Compound	Case	Theory	Calculated Eg at Γ (68-atom periodic sheet) [eV]
single CO2 molecule on a free-standing nanoporous h-BN monolayer (one N and its three nearest neighbours removed, 6 pore-edge atoms substituted by O)	permeation TS	HSE06-D3(BJ) on r2SCAN+rVV10 geometries	5.88